Computed values

Calculations on the band of the Si-O stretch of OH bonded to Hf and Si (one mode per cell) at the reacting site before the step O-HfCl3* + N2H4 → O-HfCl2(NHNH2)* + HCl (earlier: HfCl4 binds at O-H and loses Cl as HCl) on α-cristobalite SiO$_{2}$(101) surface with 4.9 single silanol groups per nm² (computational cell 1.6 nm² in area) with rev-vdW-DF2 yield an average length of the stretching bonds of 1.688 angstrom.
Calculations on the band of the symmetric C-H stretch of CH3 bonded to Si (one mode per cell) at the reacting site after the step SiHMe3 → SiMe3* + H* on clean (0001) surface of ruthenium (computational cell 1.0 nm² in area) with DFT (PBEsol) (remark: the product may have lower forms) yield an average length of the stretching bonds of 1.104 angstrom.